Relaxed structures from a DFT study of these cases:
- a 2-atom Ta cluster on β-Si3N4(10-10) with 4.5 NH2 and 4.5 NH per nm²
- a single Ta adatom on β-Si3N4(10-10) with 4.5 NH2 and 4.5 NH per nm²
- a 3-atom Ta cluster on β-Si3N4(10-10) with 4.5 NH2 and 4.5 NH per nm²
- a 4-atom Ta cluster on β-Si3N4(10-10) with 4.5 NH2 and 4.5 NH per nm²
- a 5-atom Ta cluster on β-Si3N4(10-10) with 4.5 NH2 and 4.5 NH per nm²
- a 6-atom Ta cluster on β-Si3N4(10-10) with 4.5 NH2 and 4.5 NH per nm²

They can include metastable forms and reference structures, such as a clean host or a free molecule. Learned potentials proposed many of the starting structures, and made any amorphous part.

A slab (H30N54Si36Ta4), relaxed in r2SCAN+rVV10 with the first 48 atoms held:
124
Lattice="11.5584 0 0 -1.5723 11.451 0 0 0 27.6" pbc="T T F"
H 10.956 0.417 2
H 8.768 2.326 2
H 6.58 4.234 2
H 4.391 6.142 2
H 2.203 8.051 2
H 0.014 9.96 2
H 4.838 0.961 3.159
H 2.649 2.87 3.159
H 0.461 4.778 3.159
H 9.831 6.686 3.159
H 7.642 8.595 3.159
H 5.454 10.504 3.159
Si 10.872 0.317 3.477
Si 8.683 2.225 3.477
Si 6.495 4.134 3.477
Si 4.306 6.042 3.477
Si 2.118 7.951 3.477
Si -0.071 9.859 3.477
N 5.232 0.477 3.956
N 9.247 0.663 3.975
N 3.044 2.386 3.956
N 7.058 2.571 3.975
N 0.855 4.294 3.956
N 4.87 4.48 3.975
N 10.225 6.203 3.956
N 2.681 6.388 3.975
N 8.037 8.111 3.956
N 0.493 8.297 3.975
N 5.848 10.02 3.956
N 9.863 10.205 3.975
N 0.355 1.511 4.179
N 9.725 3.42 4.179
N 7.536 5.328 4.179
N 5.348 7.237 4.179
N 3.159 9.145 4.179
N 0.971 11.054 4.179
Si 1.998 1.186 4.629
Si -0.19 3.095 4.629
Si 9.18 5.004 4.629
Si 6.991 6.912 4.629
Si 4.803 8.82 4.629
Si 2.614 10.729 4.629
Si 6.138 1.516 4.997
Si 3.95 3.425 4.997
Si 1.761 5.333 4.997
Si -0.427 7.242 4.997
Si 8.943 9.15 4.997
Si 6.754 11.059 4.997
N 7.249 0.595 5.947
N 0.682 6.311 5.931
N 10.066 8.242 5.936
N 7.869 10.139 5.945
N 5.067 2.518 5.959
N 2.883 4.416 5.956
N 7.076 6.995 6.349
N 2.11 1.266 6.365
N -0.064 3.196 6.362
N 9.312 5.106 6.353
N 4.893 8.902 6.359
N 2.715 10.806 6.366
Si 3.233 0.354 7.325
Si 1.043 2.26 7.314
Si 10.408 4.174 7.304
Si 8.207 6.073 7.275
Si 6.023 7.996 7.314
Si 3.834 9.889 7.325
Si 0.828 6.458 7.638
Si 7.369 0.712 7.675
Si 5.195 2.647 7.694
Si 3.019 4.543 7.687
Si 10.185 8.364 7.668
Si 7.988 10.257 7.674
N 2.443 6.116 8.133
N 0.286 8.031 8.062
N 9.638 9.944 8.149
N 9.007 0.38 8.155
N 6.826 2.284 8.159
N 4.645 4.223 8.231
N 9.156 7.119 8.249
N 4.132 1.441 8.301
N 1.937 3.351 8.305
N 7.306 5.03 8.31
N -0.234 5.253 8.343
N 6.959 9.044 8.283
N 4.748 10.961 8.304
N 0.13 1.239 8.38
N 9.507 3.142 8.354
N 5.112 6.981 8.387
N 2.941 8.879 8.432
N 0.771 10.786 8.432
Si 10.044 1.575 8.844
Si 7.868 3.485 8.847
Si 5.727 5.443 8.886
Si 3.48 7.289 8.869
Si 1.287 9.186 8.867
Si -0.872 11.127 8.863
H 0.34 4.666 8.954
H 4.377 1.079 9.212
H 2.194 2.977 9.209
H 8.664 7.434 9.198
H 5.023 10.576 9.199
H 7.076 8.833 9.285
Ta 10.102 6.35 10.214
N 7.63 3.391 10.546
N 0.912 8.957 10.54
N 9.919 1.391 10.553
N 5.878 5.568 10.632
N 3.335 6.984 10.558
N -1.042 10.986 10.613
H 0.66 7.994 10.836
H 11.387 0.222 10.92
H 9.227 0.764 10.937
H 7.61 2.466 10.95
H 2.461 6.587 10.885
H 6.144 4.666 11.03
H 4.993 5.894 11.025
H 10.069 2.195 11.15
H 8.252 4.004 11.089
H -0.174 11.166 11.106
H 3.652 7.693 11.207
Ta 9.863 8.724 11.178
H 1.494 9.384 11.251
Ta 7.901 6.941 11.393
Ta 10.03 6.75 12.811

A slab (H30N54Si36Ta4), relaxed in r2SCAN+rVV10 with the first 48 atoms held:
124
Lattice="11.5584 0 0 -1.5723 11.451 0 0 0 27.6" pbc="T T F"
H 10.956 0.417 2
H 8.768 2.326 2
H 6.58 4.234 2
H 4.391 6.142 2
H 2.203 8.051 2
H 0.014 9.96 2
H 4.838 0.961 3.159
H 2.649 2.87 3.159
H 0.461 4.778 3.159
H 9.831 6.686 3.159
H 7.642 8.595 3.159
H 5.454 10.504 3.159
Si 10.872 0.317 3.477
Si 8.683 2.225 3.477
Si 6.495 4.134 3.477
Si 4.306 6.042 3.477
Si 2.118 7.951 3.477
Si -0.071 9.859 3.477
N 5.232 0.477 3.956
N 9.247 0.663 3.975
N 3.044 2.386 3.956
N 7.058 2.571 3.975
N 0.855 4.294 3.956
N 4.87 4.48 3.975
N 10.225 6.203 3.956
N 2.681 6.388 3.975
N 8.037 8.111 3.956
N 0.493 8.297 3.975
N 5.848 10.02 3.956
N 9.863 10.205 3.975
N 0.355 1.511 4.179
N 9.725 3.42 4.179
N 7.536 5.328 4.179
N 5.348 7.237 4.179
N 3.159 9.145 4.179
N 0.971 11.054 4.179
Si 1.998 1.186 4.629
Si -0.19 3.095 4.629
Si 9.18 5.004 4.629
Si 6.991 6.912 4.629
Si 4.803 8.82 4.629
Si 2.614 10.729 4.629
Si 6.138 1.516 4.997
Si 3.95 3.425 4.997
Si 1.761 5.333 4.997
Si -0.427 7.242 4.997
Si 8.943 9.15 4.997
Si 6.754 11.059 4.997
N 7.251 0.597 5.948
N 0.684 6.319 5.942
N 10.072 8.244 5.936
N 7.864 10.136 5.942
N 5.065 2.513 5.956
N 2.879 4.415 5.954
N 7.08 6.987 6.348
N 2.109 1.267 6.362
N -0.064 3.194 6.367
N 9.314 5.101 6.356
N 4.902 8.898 6.353
N 2.724 10.81 6.359
Si 3.225 0.341 7.315
Si 1.041 2.251 7.316
Si 10.409 4.171 7.315
Si 8.21 6.068 7.279
Si 6.026 7.987 7.308
Si 3.841 9.886 7.312
Si 7.366 0.71 7.677
Si 5.185 2.631 7.689
Si 3.005 4.537 7.684
Si 0.818 6.457 7.657
Si 10.174 8.368 7.668
Si 7.974 10.252 7.669
N 2.436 6.109 8.142
N 0.259 8.017 8.135
N 9.62 9.944 8.126
N 9.001 0.375 8.162
N 6.819 2.281 8.164
N 4.632 4.206 8.208
N 9.147 7.125 8.247
N 4.123 1.427 8.299
N 1.928 3.345 8.31
N 7.307 5.021 8.316
N 6.943 9.043 8.282
N 4.745 10.958 8.303
N 0.136 1.224 8.389
N 9.51 3.128 8.359
N -0.244 5.252 8.366
N 5.117 6.96 8.372
N 2.948 8.86 8.389
N 0.754 10.755 8.381
Si 7.874 3.474 8.846
Si 10.052 1.559 8.85
Si 5.712 5.415 8.859
Si 3.489 7.281 8.858
Si 1.316 9.185 8.881
Si -0.874 11.101 8.853
H 0.334 4.658 8.965
H 4.374 1.055 9.205
H 2.213 2.953 9.198
H 8.629 7.429 9.206
H 5.042 10.552 9.181
H 7.064 8.805 9.282
Ta 10.153 6.525 10.24
N 9.954 1.357 10.56
N 7.66 3.365 10.552
N 5.814 5.461 10.613
N 3.398 6.974 10.552
N 1.182 9.045 10.575
N -1.021 10.879 10.596
H 9.237 0.758 10.942
H 7.605 2.435 10.94
H 2.475 6.761 10.918
H 0.028 0.201 11.01
H 6.068 4.54 10.976
H 4.917 5.775 10.99
H 0.532 8.35 10.982
H -0.119 10.73 11.044
H 8.325 3.932 11.09
H 10.122 2.153 11.161
H 3.86 7.633 11.168
Ta 9.366 8.814 11.174
H 1.996 9.172 11.156
Ta 7.819 6.706 11.315
Ta 9.917 6.959 12.818

A slab (H30N54Si36Ta4), relaxed in r2SCAN+rVV10 with the first 48 atoms held:
124
Lattice="11.5584 0 0 -1.5723 11.451 0 0 0 27.6" pbc="T T F"
H 10.956 0.417 2
H 8.768 2.326 2
H 6.58 4.234 2
H 4.391 6.142 2
H 2.203 8.051 2
H 0.014 9.96 2
H 4.838 0.961 3.159
H 2.649 2.87 3.159
H 0.461 4.778 3.159
H 9.831 6.686 3.159
H 7.642 8.595 3.159
H 5.454 10.504 3.159
Si 10.872 0.317 3.477
Si 8.683 2.225 3.477
Si 6.495 4.134 3.477
Si 4.306 6.042 3.477
Si 2.118 7.951 3.477
Si -0.071 9.859 3.477
N 5.232 0.477 3.956
N 9.247 0.663 3.975
N 3.044 2.386 3.956
N 7.058 2.571 3.975
N 0.855 4.294 3.956
N 4.87 4.48 3.975
N 10.225 6.203 3.956
N 2.681 6.388 3.975
N 8.037 8.111 3.956
N 0.493 8.297 3.975
N 5.848 10.02 3.956
N 9.863 10.205 3.975
N 0.355 1.511 4.179
N 9.725 3.42 4.179
N 7.536 5.328 4.179
N 5.348 7.237 4.179
N 3.159 9.145 4.179
N 0.971 11.054 4.179
Si 1.998 1.186 4.629
Si -0.19 3.095 4.629
Si 9.18 5.004 4.629
Si 6.991 6.912 4.629
Si 4.803 8.82 4.629
Si 2.614 10.729 4.629
Si 6.138 1.516 4.997
Si 3.95 3.425 4.997
Si 1.761 5.333 4.997
Si -0.427 7.242 4.997
Si 8.943 9.15 4.997
Si 6.754 11.059 4.997
N 7.248 0.598 5.946
N 5.058 2.501 5.941
N 2.869 4.403 5.944
N 0.7 6.336 5.934
N 10.052 8.232 5.947
N 7.866 10.142 5.948
N 2.131 1.292 6.372
N -0.065 3.18 6.358
N 9.283 5.074 6.352
N 7.125 6.997 6.356
N 4.927 8.905 6.362
N 2.737 10.818 6.361
Si 3.233 0.344 7.316
Si 1.032 2.26 7.314
Si 10.419 4.176 7.314
Si 8.236 6.067 7.315
Si 6.06 7.984 7.302
Si 3.864 9.906 7.307
Si 7.378 0.731 7.672
Si 5.185 2.625 7.66
Si 3 4.556 7.657
Si 0.773 6.42 7.678
Si 10.168 8.348 7.675
Si 7.989 10.271 7.678
N 6.806 2.3 8.144
N 4.62 4.195 8.127
N 2.467 6.136 8.095
N 0.251 8.021 8.127
N 9.003 0.392 8.151
N 9.621 9.928 8.158
N 4.115 1.439 8.311
N 9.507 3.113 8.35
N -0.204 5.192 8.284
N 5.161 6.929 8.347
N 9.146 7.128 8.314
N 6.947 9.056 8.309
N 4.755 10.976 8.309
N 0.152 1.21 8.361
N 1.93 3.36 8.396
N 7.328 5.033 8.379
N 2.963 8.869 8.379
N 0.776 10.755 8.386
Si 5.697 5.351 8.825
Si 3.533 7.298 8.781
Si 1.317 9.171 8.822
Si 10.08 1.552 8.868
Si 7.891 3.454 8.854
Si -0.865 11.092 8.862
H 2.512 2.763 8.991
H 7.302 8.616 9.149
H 5.118 10.534 9.144
H 4.447 1.022 9.171
H 9.489 6.707 9.174
Ta 0.521 4.405 10.089
N 7.838 3.158 10.545
N 5.48 5.154 10.525
N 3.447 7.191 10.546
N 10.069 1.273 10.563
N 1.216 8.857 10.562
N -0.876 10.831 10.568
H 10.355 4.554 10.828
H 4.855 4.446 10.885
H 4.117 6.475 10.855
H 0.294 9.198 10.869
H 9.165 1.478 10.974
H 6.938 3.181 10.997
H 3.74 8.066 10.975
H 9.754 10.976 10.954
H 1.309 0.024 11.064
H 10.771 1.819 11.069
H 8.531 3.649 11.102
H 1.884 9.414 11.091
H 6.21 5.387 11.18
Ta 1.361 6.502 11.259
Ta -0.577 5.298 12.442
Ta 1.615 4.241 12.537

A slab (H30N54Si36Ta4), relaxed in r2SCAN+rVV10 with the first 48 atoms held:
124
Lattice="11.5584 0 0 -1.5723 11.451 0 0 0 27.6" pbc="T T F"
H 10.956 0.417 2
H 8.768 2.326 2
H 6.58 4.234 2
H 4.391 6.142 2
H 2.203 8.051 2
H 0.014 9.96 2
H 4.838 0.961 3.159
H 2.649 2.87 3.159
H 0.461 4.778 3.159
H 9.831 6.686 3.159
H 7.642 8.595 3.159
H 5.454 10.504 3.159
Si 10.872 0.317 3.477
Si 8.683 2.225 3.477
Si 6.495 4.134 3.477
Si 4.306 6.042 3.477
Si 2.118 7.951 3.477
Si -0.071 9.859 3.477
N 5.232 0.477 3.956
N 9.247 0.663 3.975
N 3.044 2.386 3.956
N 7.058 2.571 3.975
N 0.855 4.294 3.956
N 4.87 4.48 3.975
N 10.225 6.203 3.956
N 2.681 6.388 3.975
N 8.037 8.111 3.956
N 0.493 8.297 3.975
N 5.848 10.02 3.956
N 9.863 10.205 3.975
N 0.355 1.511 4.179
N 9.725 3.42 4.179
N 7.536 5.328 4.179
N 5.348 7.237 4.179
N 3.159 9.145 4.179
N 0.971 11.054 4.179
Si 1.998 1.186 4.629
Si -0.19 3.095 4.629
Si 9.18 5.004 4.629
Si 6.991 6.912 4.629
Si 4.803 8.82 4.629
Si 2.614 10.729 4.629
Si 6.138 1.516 4.997
Si 3.95 3.425 4.997
Si 1.761 5.333 4.997
Si -0.427 7.242 4.997
Si 8.943 9.15 4.997
Si 6.754 11.059 4.997
N 5.061 2.501 5.94
N 2.878 4.412 5.924
N 0.683 6.322 5.935
N 10.056 8.225 5.946
N 7.259 0.601 5.959
N 7.871 10.146 5.96
N 2.116 1.274 6.36
N -0.078 3.191 6.36
N 9.293 5.119 6.36
N 7.082 6.995 6.36
N 4.901 8.897 6.362
N 2.726 10.808 6.361
Si 3.226 0.334 7.305
Si 1.027 2.254 7.294
Si 10.393 4.177 7.297
Si 8.211 6.088 7.32
Si 6.022 7.984 7.323
Si 3.842 9.887 7.323
Si 3.024 4.573 7.636
Si 7.389 0.73 7.694
Si 5.208 2.649 7.654
Si 0.836 6.463 7.658
Si 10.189 8.358 7.671
Si 7.999 10.275 7.697
N 2.486 6.148 8.041
N 4.647 4.223 8.107
N 0.274 8.029 8.128
N 9.024 0.402 8.226
N 6.817 2.308 8.152
N 9.638 9.922 8.162
N 4.114 1.458 8.293
N 9.477 3.148 8.329
N 2.05 3.273 8.305
N -0.151 5.18 8.297
N 9.177 7.12 8.291
N 6.951 9.056 8.289
N 4.741 10.984 8.294
N 0.138 1.226 8.352
N 7.313 5.072 8.396
N 5.132 6.971 8.426
N 2.94 8.874 8.41
N 0.759 10.787 8.393
H 2.809 2.569 8.515
Si 10.096 1.632 8.88
Si 7.867 3.493 8.867
H 0.419 4.541 8.93
Si 5.68 5.383 8.882
Si 3.483 7.294 8.858
Si 1.295 9.213 8.884
Si -0.888 11.117 8.871
H 4.388 1.079 9.193
H 8.922 7.182 9.276
H 6.944 8.887 9.286
H 4.873 10.702 9.256
Ta -0.592 5.63 10.495
N 10.115 1.715 10.64
N 7.795 3.206 10.56
Ta 1.961 3.359 10.63
N 5.498 5.141 10.557
N 3.244 7.09 10.606
N 1.155 9.071 10.578
N -1.165 11.036 10.562
H 6.856 3.194 10.937
H 10.488 0.832 11
H 9.152 1.875 10.959
H 4.7 4.65 10.964
H 4.121 6.796 11.038
H 2.923 7.98 10.997
H 0.625 8.293 10.989
H -1.183 10.117 10.985
H 0.928 0.24 11.147
H 8.364 3.86 11.11
H 6.18 5.437 11.239
H 1.138 9.892 11.162
Ta 1.641 5.59 11.59
Ta -0.239 3.448 11.669

A slab (H30N54Si36Ta4), relaxed in r2SCAN+rVV10 with the first 48 atoms held:
124
Lattice="11.5584 0 0 -1.5723 11.451 0 0 0 27.6" pbc="T T F"
H 10.956 0.417 2
H 8.768 2.326 2
H 6.58 4.234 2
H 4.391 6.142 2
H 2.203 8.051 2
H 0.014 9.96 2
H 4.838 0.961 3.159
H 2.649 2.87 3.159
H 0.461 4.778 3.159
H 9.831 6.686 3.159
H 7.642 8.595 3.159
H 5.454 10.504 3.159
Si 10.872 0.317 3.477
Si 8.683 2.225 3.477
Si 6.495 4.134 3.477
Si 4.306 6.042 3.477
Si 2.118 7.951 3.477
Si -0.071 9.859 3.477
N 5.232 0.477 3.956
N 9.247 0.663 3.975
N 3.044 2.386 3.956
N 7.058 2.571 3.975
N 0.855 4.294 3.956
N 4.87 4.48 3.975
N 10.225 6.203 3.956
N 2.681 6.388 3.975
N 8.037 8.111 3.956
N 0.493 8.297 3.975
N 5.848 10.02 3.956
N 9.863 10.205 3.975
N 0.355 1.511 4.179
N 9.725 3.42 4.179
N 7.536 5.328 4.179
N 5.348 7.237 4.179
N 3.159 9.145 4.179
N 0.971 11.054 4.179
Si 1.998 1.186 4.629
Si -0.19 3.095 4.629
Si 9.18 5.004 4.629
Si 6.991 6.912 4.629
Si 4.803 8.82 4.629
Si 2.614 10.729 4.629
Si 6.138 1.516 4.997
Si 3.95 3.425 4.997
Si 1.761 5.333 4.997
Si -0.427 7.242 4.997
Si 8.943 9.15 4.997
Si 6.754 11.059 4.997
N 7.256 0.599 5.95
N 5.057 2.493 5.944
N 2.874 4.416 5.933
N 7.868 10.145 5.948
N 0.687 6.32 5.954
N 10.058 8.233 5.95
N 2.125 1.293 6.364
N -0.089 3.187 6.354
N 9.285 5.089 6.354
N 7.11 7.004 6.353
N 4.925 8.913 6.353
N 2.741 10.833 6.363
Si 3.217 0.347 7.308
Si 1.021 2.267 7.297
Si 10.402 4.176 7.31
Si 8.215 6.074 7.308
Si 6.03 7.976 7.307
Si 3.844 9.879 7.301
Si 7.382 0.719 7.675
Si 5.182 2.631 7.666
Si 2.996 4.535 7.655
Si 0.805 6.422 7.692
Si 10.175 8.337 7.683
Si 7.984 10.255 7.676
N 6.808 2.286 8.146
N 4.632 4.199 8.09
N 9.003 0.379 8.184
N 2.447 6.09 8.172
N 0.251 7.996 8.172
N 9.612 9.913 8.158
N 0.102 1.192 8.292
N 1.98 3.291 8.309
N -0.229 5.208 8.298
N 9.122 7.137 8.305
N 2.934 8.849 8.344
N 6.923 9.059 8.299
N 0.732 10.741 8.322
N 4.731 10.975 8.304
N 4.175 1.37 8.388
N 9.481 3.14 8.356
N 7.305 5.047 8.366
N 5.125 6.94 8.351
H 4.872 0.692 8.756
Si 10.074 1.592 8.824
Si 7.852 3.48 8.84
Si 5.663 5.37 8.845
Si 1.305 9.19 8.839
Si -0.879 11.115 8.807
H 2.574 2.625 8.938
Si 3.498 7.295 8.867
H 9.41 6.738 9.19
H 7.212 8.655 9.18
H 5.027 10.571 9.185
H -0.102 4.891 9.268
N 5.404 5.157 10.506
N 10.003 1.594 10.59
N 7.764 3.23 10.551
N 3.283 7.257 10.568
N 1.11 9.156 10.553
N -0.958 10.941 10.566
Ta 1.979 3.492 10.691
H -0.369 10.091 10.749
Ta 3.727 1.806 10.826
H 9.077 2.022 10.811
H 4.844 4.358 10.846
H 6.824 3.071 10.902
H 9.663 10.7 10.883
H 10.001 0.675 11.027
H 3.691 6.449 11.024
H 1.315 8.258 10.979
H 1.633 9.891 11.036
H 8.196 3.952 11.12
H 3.55 8.092 11.073
H 5.931 5.61 11.236
Ta 1.645 1.07 11.832
Ta -0.052 2.764 11.836

A slab (H30N54Si36Ta4, net moment 2 μB), relaxed in PBEsol with the first 48 atoms held:
124
Lattice="11.5584 0 0 -1.5723 11.451 0 0 0 27.6" pbc="T T F"
H 10.956 0.417 2
H 8.768 2.326 2
H 6.58 4.234 2
H 4.391 6.142 2
H 2.203 8.051 2
H 0.014 9.96 2
H 4.838 0.961 3.159
H 2.649 2.87 3.159
H 0.461 4.778 3.159
H 9.831 6.686 3.159
H 7.642 8.595 3.159
H 5.454 10.504 3.159
Si 10.872 0.317 3.477
Si 8.683 2.225 3.477
Si 6.495 4.134 3.477
Si 4.306 6.042 3.477
Si 2.118 7.951 3.477
Si -0.071 9.859 3.477
N 5.232 0.477 3.956
N 9.247 0.663 3.975
N 3.044 2.386 3.956
N 7.058 2.571 3.975
N 0.855 4.294 3.956
N 4.87 4.48 3.975
N 10.225 6.203 3.956
N 2.681 6.388 3.975
N 8.037 8.111 3.956
N 0.493 8.297 3.975
N 5.848 10.02 3.956
N 9.863 10.205 3.975
N 0.355 1.511 4.179
N 9.725 3.42 4.179
N 7.536 5.328 4.179
N 5.348 7.237 4.179
N 3.159 9.145 4.179
N 0.971 11.054 4.179
Si 1.998 1.186 4.629
Si -0.19 3.095 4.629
Si 9.18 5.004 4.629
Si 6.991 6.912 4.629
Si 4.803 8.82 4.629
Si 2.614 10.729 4.629
Si 6.138 1.516 4.997
Si 3.95 3.425 4.997
Si 1.761 5.333 4.997
Si -0.427 7.242 4.997
Si 8.943 9.15 4.997
Si 6.754 11.059 4.997
N 5.067 2.505 5.946
N 2.88 4.414 5.932
N 0.684 6.323 5.944
N 7.263 0.606 5.967
N 10.06 8.231 5.954
N 7.878 10.151 5.968
N 2.131 1.277 6.363
N -0.064 3.201 6.364
N 9.304 5.124 6.365
N 7.091 6.997 6.365
N 4.91 8.898 6.367
N 2.739 10.811 6.364
Si 3.246 0.343 7.313
Si 1.05 2.268 7.302
Si 10.415 4.193 7.309
Si 8.226 6.097 7.33
Si 6.04 7.993 7.334
Si 3.86 9.897 7.334
Si 7.405 0.743 7.707
Si 5.229 2.663 7.662
Si 3.037 4.577 7.652
Si 0.849 6.469 7.673
Si 10.206 8.371 7.683
Si 8.016 10.289 7.71
N 2.506 6.162 8.043
N 4.671 4.24 8.11
N 0.293 8.043 8.137
N 9.041 0.416 8.241
N 6.837 2.324 8.173
N 9.658 9.936 8.188
N 4.125 1.475 8.312
N 9.498 3.162 8.344
N 2.079 3.269 8.328
N -0.126 5.181 8.331
N 9.195 7.128 8.307
N 6.966 9.066 8.307
N 4.752 10.998 8.314
N 0.157 1.233 8.356
N 7.336 5.088 8.429
N 2.964 8.887 8.437
N 0.786 10.797 8.417
H 2.862 2.546 8.519
N 5.159 6.986 8.461
Si 10.12 1.646 8.896
Si 7.892 3.506 8.901
Si 5.697 5.389 8.911
Si 3.502 7.3 8.877
Si 1.315 9.219 8.912
Si -0.861 11.134 8.898
H 0.465 4.525 8.973
H 4.418 1.079 9.209
H 8.945 7.171 9.301
H 6.94 8.904 9.312
H 4.894 10.701 9.279
Ta -0.555 5.62 10.508
N 7.85 3.221 10.602
Ta 2.015 3.339 10.634
N 5.5 5.108 10.587
N 3.255 7.085 10.627
N 1.163 9.048 10.608
N -1.12 11.098 10.604
N 10.148 1.726 10.658
H 10.542 0.826 11.003
H 9.169 1.903 10.974
H 6.908 3.285 10.998
H 4.654 4.645 10.97
H 2.895 7.983 11.006
H 0.66 8.226 11.009
H 0.979 0.366 11.133
H 8.485 3.865 11.12
H 4.148 6.802 11.062
H -1.035 10.185 11.056
H 1.192 9.851 11.233
H 6.159 5.423 11.296
Ta 1.698 5.571 11.539
Ta -0.191 3.432 11.641

A slab (H30N54Si36Ta4, net moment 2 μB), relaxed in rev-vdW-DF2 with the first 48 atoms held:
124
Lattice="11.5584 0 0 -1.5723 11.451 0 0 0 27.6" pbc="T T F"
H 10.956 0.417 2
H 8.768 2.326 2
H 6.58 4.234 2
H 4.391 6.142 2
H 2.203 8.051 2
H 0.014 9.96 2
H 4.838 0.961 3.159
H 2.649 2.87 3.159
H 0.461 4.778 3.159
H 9.831 6.686 3.159
H 7.642 8.595 3.159
H 5.454 10.504 3.159
Si 10.872 0.317 3.477
Si 8.683 2.225 3.477
Si 6.495 4.134 3.477
Si 4.306 6.042 3.477
Si 2.118 7.951 3.477
Si -0.071 9.859 3.477
N 5.232 0.477 3.956
N 9.247 0.663 3.975
N 3.044 2.386 3.956
N 7.058 2.571 3.975
N 0.855 4.294 3.956
N 4.87 4.48 3.975
N 10.225 6.203 3.956
N 2.681 6.388 3.975
N 8.037 8.111 3.956
N 0.493 8.297 3.975
N 5.848 10.02 3.956
N 9.863 10.205 3.975
N 0.355 1.511 4.179
N 9.725 3.42 4.179
N 7.536 5.328 4.179
N 5.348 7.237 4.179
N 3.159 9.145 4.179
N 0.971 11.054 4.179
Si 1.998 1.186 4.629
Si -0.19 3.095 4.629
Si 9.18 5.004 4.629
Si 6.991 6.912 4.629
Si 4.803 8.82 4.629
Si 2.614 10.729 4.629
Si 6.138 1.516 4.997
Si 3.95 3.425 4.997
Si 1.761 5.333 4.997
Si -0.427 7.242 4.997
Si 8.943 9.15 4.997
Si 6.754 11.059 4.997
N 2.876 4.412 5.938
N 0.682 6.322 5.948
N 7.256 0.598 5.969
N 5.06 2.501 5.95
N 10.055 8.225 5.955
N 7.869 10.143 5.97
N 2.115 1.275 6.369
N -0.079 3.196 6.371
N 9.292 5.122 6.371
N 7.077 6.992 6.37
N 4.896 8.896 6.371
N 2.724 10.809 6.369
Si 3.228 0.339 7.324
Si 1.031 2.261 7.315
Si 10.395 4.186 7.321
Si 8.209 6.092 7.34
Si 6.022 7.987 7.342
Si 3.841 9.891 7.341
Si 7.392 0.737 7.712
Si 5.213 2.657 7.672
Si 3.025 4.576 7.663
Si 0.838 6.471 7.68
Si 10.193 8.365 7.687
Si 8.001 10.282 7.714
N 4.657 4.237 8.125
N 2.49 6.157 8.075
N 0.281 8.042 8.146
N 9.026 0.408 8.249
N 6.825 2.32 8.175
N 9.643 9.931 8.184
N 4.117 1.464 8.32
N 2.051 3.276 8.347
N -0.145 5.184 8.344
N 9.18 7.124 8.316
N 6.954 9.058 8.316
N 4.741 10.99 8.32
N 0.141 1.236 8.386
N 9.484 3.164 8.376
N 7.319 5.089 8.448
N 0.765 10.803 8.438
N 5.139 6.985 8.471
N 2.945 8.89 8.453
H 2.813 2.562 8.568
Si 10.096 1.638 8.917
Si 7.868 3.502 8.916
Si 5.679 5.391 8.932
Si 3.487 7.306 8.905
Si 1.295 9.223 8.929
Si -0.887 11.126 8.912
H 0.454 4.534 8.951
H 4.382 1.089 9.234
H 8.904 7.199 9.301
H 6.91 8.916 9.325
H 4.85 10.723 9.299
N 7.776 3.198 10.616
N 5.468 5.133 10.61
Ta -0.589 5.609 10.568
N 1.133 9.066 10.629
N -1.19 11.035 10.61
N 10.097 1.702 10.685
Ta 1.99 3.331 10.713
N 3.241 7.105 10.661
H 10.46 0.8 11.036
H 9.12 1.871 10.994
H 6.823 3.18 10.983
H 4.641 4.651 10.998
H 2.896 8.002 11.045
H 0.607 8.27 11.037
H -1.2 10.104 11.028
H 4.13 6.824 11.101
H 0.905 0.246 11.203
H 8.343 3.851 11.185
H 1.122 9.886 11.231
H 6.135 5.431 11.32
Ta 1.663 5.576 11.625
Ta -0.232 3.415 11.717
